DFT results

Calculations on half-Heusler ZrIrAs (F-43m, #216) with r²SCAN yield a shear modulus of elasticity of 68 GPa and an elastic modulus of 179 GPa. With r²SCAN, we obtain for a (100)-oriented tetragonal MgGa<sub>2</sub>GeSb<sub>4</sub> surface (I-4, #82) a surface energy σ of 0.51 J m-2. With Boltzmann equation in PET-MAD, on a structure that the potential relaxed and DFT didn't, we obtain for Cu3VO4 (Pnma) (temperature: 300) a mean relative phonon linewidth at 300 K (BTE, machine-learning potential) of 13.67 %. With r²SCAN, we obtain for orthorhombic Ge<sub>3</sub>O<sub>3</sub>N<sub>2</sub> (Cmc2<sub>1</sub>, #36) a shear modulus of elasticity of 100 GPa and an elastic modulus of 260 GPa.